[PBEsol ΔSCF on r2SCAN geometries] zinc-blende GaP, Ag-on-Ga substitution, charge -2, atom: P with 3 Ga at 2.30 to 2.31 Å and 1 Ag at 2.43 Å, 2.4 Å from the defect (remark: such values missed their lab check, which had only other elements; one k-point can split like atoms by about 0.3 eV): change in phosphorus 2p binding energy from its perfect-crystal value = -1.05 eV